crystal	space group	case	method	lattice parameter a [Å]	b-axis length [Å]	c-axis lattice parameter [Å]	average bond length at the dopant site (10 nearest neighbors) [Å]	atomic volume change ΔΩ/Ω_0 [%]
PdNiGeSi	Pmm2, orthorhombic	substitutional Sn impurity at the Ge site, 12.5% Sn doping	GGA-PBEsol	3.303	3.304	4.998	2.689	1.640